Calculated properties

formula; space group; system; functional; remark; result
Ta2Ba2Se2OF2; I4/mmm; on the lattice of Ba2V2Se2OF2; DFT (PBEsol); doubtful: it relaxed to a cell whose proportions differ from the given one's by over 8%; N(E) within ~0.2 eV of EF 0.440 states/eV per atom
VBaAsO6; P312; -; DFT (r2SCAN); -; hole effective mass (harmonic mean over directions) 2.061 mₑ